DFT results

formula & space group & case & theory & remark & principal ⁶⁹Ga hyperfine value (smallest in size) [MHz] & principal ⁶⁹Ga hyperfine value (middle in size) [MHz] & principal ⁶⁹Ga hyperfine value (largest in size) [MHz] \\
\hline
wurtzite GaN & P63mc & interstitial Co, charge +2, spin 3/2, about C3v symmetry, nucleus: Ga with 4 N at 1.90 to 2.02 Å and 1 Co at 2.58 Å, 2.58 Å from the atom with the most spin, mean of 3 alike & hybrid DFT (HSE06) & the isotropic part lacks core polarization & -4.07 & -5.55 & -6.67 \\
indium gallium zinc oxide (InGaZnO$_{4}$) & P2/m, #10 & S incorporated on the O sublattice, Ga and Zn ordered in rows, charge +1, spin 1/2, on the O site with 2 Ga and 2 Zn at a mean 2.03 Å, about Cs symmetry, nucleus: Ga with 3 O at 1.82 to 1.89 Å and 1 S at 2.25 Å, 2.25 Å from the atom with the most spin, mean of 2 alike & hybrid DFT (HSE06) & this charge is never the stable one; the isotropic part lacks core polarization & -34.5 & -35.6 & -38.5 \\
beta-Ga$_{2}$O$_{3}$ & - & Si–vacancy defect pair (Si$_\text{Ga}$–Va$_\text{Ga}$), charge -1, spin 1/2, on the Ga site with 4 O at a mean 1.84 Å and the Ga site with 4 O at a mean 1.84 Å, about Cs symmetry, nucleus: Ga with 4 O at 1.83 to 1.87 Å, 4.14 Å from the atom with the most spin, mean of 2 alike & hybrid DFT (HSE06) & this charge is never the stable one; the isotropic part lacks core polarization & -4.07 & -5.99 & -6.55 \\
gallium arsenide (GaAs) & - & H at an interstitial site, charge 0, spin 1/2, about C3v symmetry, nucleus: Ga with 4 As at 2.44 to 2.46 Å, 5.86 Å from the atom with the most spin, mean of 3 alike & hybrid DFT (HSE06) & this charge is never the stable one; the isotropic part lacks core polarization & 88.1 & 88.4 & 97.1 \\